First-principles data

[GAM] tungsten iron antimonide W2Fe3Sb (P6_3/mmc, #194) (remark: doubtful: it includes the strain energy of another functional's geometry): formation energy per atom = 0.2 eV/atom
[PBEsol+D3(BJ)] SbGaO2Se (P4mm, #99): formation energy per atom = -1.2 eV/atom
[rSCAN] Pt2GeSi (P4/nmm, #129) (remark: doubtful: it includes the strain energy of another functional's geometry): formation energy per atom = -0.5 eV/atom
[hybrid DFT (HSE06)] SrSiVBiO8 (P3) (remark: doubtful: it includes the strain energy of another functional's geometry): formation energy per atom = -2.0 eV/atom
[r2SCAN+D3(BJ)] lanthanum silver oxide LaAgO (P4/nmm, #129): formation energy per atom = -2.2 eV/atom
[MACE-MPA-0+D3(BJ) (machine-learned potential)] magnesium zirconium telluride MgZrTe2 (P6_3/mmc, #194): formation energy per atom = -0.8 eV/atom
[hybrid DFT (HSE06)] Zn7Al (Fm-3m): formation energy per atom = 0.0 eV/atom
[DFT-LDA] zinc titanium telluride Zn2TiTe4 (I-42m, #121): formation energy per atom = -0.2 eV/atom
[hybrid DFT (HSE06)] lanthanum cerium copper germanide LaCeCu2Ge2 (P-6m2, #187): formation energy per atom = -0.9 eV/atom
[LDA+SOC] Ta-Pd compound TaPd (Pm-3m, #221): formation energy per atom = 0.0 eV/atom
[hybrid DFT (HSE06)] AlGa4NSb4 (R3m, #160): formation energy per atom = 0.0 eV/atom
[DFT (r2SCAN)] lead tin zinc telluride Pb2SnZnTe4 (Pm, #6): formation energy per atom = -0.3 eV/atom